[DFT-PBEsol] Hf3 Si4 Ta4 Ti1 (space group Amm2), -3% uniaxial strain along [010]: density of electronic states g(E) within roughly 0.4 eV on either side of the Fermi level = 0.488 states/eV per atom, strain-induced change in total energy = 18.41 meV/atom, uniaxial stress (tension positive) = -11.76 GPa
[vdW-DF-cx] Ir4 Mg2 Si4 Sr1 (space group I-42m) (remark: doubtful: it includes the strain energy of another functional's geometry): formation enthalpy = -0.71 eV/atom
[DFT-PBEsol] Fe3 Rh1 Si4 (space group R3): average volume per atom = 11.3 A^3/atom
[DFT (r2SCAN)] Al7 Fe1 Nb2 Ti2 (space group Imm2): crystallographic density Dx = 4.772 g/cm³, average nearest-neighbour interatomic distance = 2.681 angstrom, lattice parameter a = 3.884 angstrom, length of lattice vector b = 3.962 angstrom, lattice constant c = 23.80 angstrom, mean Fe-site bond distance (CN = 12) = 2.698 angstrom